Computed values

CsMgBr3 (space group Pm-3m) was studied in r²SCAN, where its electronic permittivity by r2SCAN equals 3.22.

Within RPBE against the same mixture, Mn11 O24 Si1 (space group P2) (compare: mixture) is found to have an energy in RPBE above the mixture of its competing phases of 46 meV per atom.

Hf4 N5 Y1 (space group P6₃/mmc) was studied in r²SCAN, where its volume equals 12.2 Å³ per atom.

Within r2SCAN+rVV10, NaCu2InI6 (space group C2) is found to have a net magnetic moment of 0.00 μB per atom.

ThFeC (space group P42/mmc) was studied in the learned potential PET-OMATPES, at its own relaxed structure and not DFT's, where its volume, as a learned potential alone relaxes it equals 17.51 Å³ per atom, its formation energy, as a learned potential alone relaxes it equals -0.203 eV per atom and its energy above rivals, as a learned potential alone relaxes it equals 86 meV per atom.

Within r2SCAN+U, Mn1 Mo2 O7 (space group Pnnm) is found to have a largest atomic moment of 4.19 μB, a magnetisation of 0.00 T and a lead of parallel spins over the best other order of -3 meV per magnetic atom.

Within r²SCAN, Lu1 O4 Sb1 (space group P2₁/c) is found to have a volume of 12.1 Å³ per atom.

B2 C1 Ti1 V2 (space group Pmmn) was studied in r²SCAN, where its net magnetic moment equals 0.00 μB per atom.

Co2 Cr1 Li1 O4 (space group P2/m) was studied in r2SCAN+U, where its largest atomic moment equals 2.61 μB, its magnetisation equals 1.44 T and its lead of parallel spins over the best other order equals 14.8 meV per magnetic atom.

Within r2SCAN+rVV10, K2Cu2HfS4 (space group C222) is found to have a density of 4.21 g/cm³, an energy above competing phases of 49 meV/atom and a cohesive energy of 4.46 eV/atom.

Within PBEsol, Li2 Mn1 S2 (space group I2₁2₁2₁) is found to have a volume of 17.2 Å³ per atom.

As2 Cs1 Na1 O6 (space group P1) was studied in r²SCAN, where its net magnetic moment equals 0.00 μB per atom.